* TaTi (Pm-3m), (110) surface, 11.6 Å film: EAM (force field) surface energy per unit area 1.7 J m-2
* scandium indium oxide (ScInO3) (R-3), (0001) surface plane, 14.3 Å thick film: HSEsol computed lowest direct band-gap energy E_dir 4.415 eV
* TaNb3Co8 (P-4m2): DFT (PBEsol) density of states within about 0.4 eV of the Fermi energy 1.445 states/eV per atom
* Pt-Au-Sn compound PtAuSn8 (C222), (010) surface plane, 5.9 Å thick film: DFT (PBE) average distance from each atom to its closest neighbor 2.806 Å, slab thickness d between the centres of the outermost atoms 2.786 Å, minimum interatomic distance 2.795 Å